First-principles data

* pristine Cu(111) compared to a-Al2O3 with a surface OH density of 7.2 per nm², initial uptake of dimethylbis(methylcyclopentadienyl)hafnium with no inhibitor, precursor supplied at 10 Pa: transition-state theory on optB88-vdW//r2SCAN+rVV10 (no better than guessing on published processes) (remark: r2SCAN+rVV10 missed its lab check on sticking probabilities; first steps on ideal surfaces, not a film's selectivity; one patch of a glass that a learned potential made; the limits are for a further step that takes 1 s or no time; the slab has a lower form; this approach missed its lab check on selectivity; uptake on Cu(111) may be too high) lower bound on log10(r_uptake on Cu(111) / r_uptake on Al2O3) at 150 °C -9.1, lower bound on log10(r_uptake on Cu(111) / r_uptake on Al2O3) at 250 °C -8.2, lower bound on log10(r_uptake on Cu(111) / r_uptake on Al2O3) at 350 °C -7.3, upper estimate of log10 of the uptake rate on Cu(111) relative to Al2O3 at 150 °C -5.6, upper estimate of log10 of the uptake rate on Cu(111) relative to Al2O3 at 250 °C -5.7, upper estimate of log10 of the uptake rate on Cu(111) relative to Al2O3 at 350 °C -5.6